Calculated properties

RPBE//r2SCAN+rVV10 run on otherwise H-saturated Si(001)(2×1) containing rebonded SB steps, reaction PH3(g) → PH2* + H* (dissociative adsorption) at the two atoms of the upper terrace's last dimer (bare Si and bare Si), A = 4.73 nm² per surface cell (remark: not checked against measurements) finished: reactant adsorption energy (negative if bound) = -0.53 eV, energy of the product relative to the separated reactants = -1.88 eV
RPBE//r2SCAN+rVV10 run on hydroxylated (101) surface of α-cristobalite SiO2, 4.9 OH nm⁻², all single silanols, reaction O-GaEt2* + NH3 → O-GaEt(NH2)* + C2H6 (co-reactant's ligand exchange; following O-H* + GaEt3 → O-GaEt2* + C2H6; the grafted Ga is bonded to one O and one OH of the surface), A = 1.63 nm² per surface cell (remark: not checked against measurements) finished: reactant adsorption energy (negative if bound) = -0.73 eV, E_rxn (separated products vs. separated reactants) = -0.79 eV, reaction energy ΔE, separated reactants → separated products, at the most favorable site found = -0.91 eV, reaction energy from separated reactants to adsorbed products, before desorption = -0.53 eV, desorption energy E_des (gaseous product) = -0.26 eV